Simulation summary

1. PbZrCaBaO6 (C2/m, No. 12), 2 + 2 superlattice: HSE06 mean Ba–neighbor distance (12 nearest neighbors) 2.980 Å, mean Ca–neighbor distance (12 nearest neighbors) 2.912 Å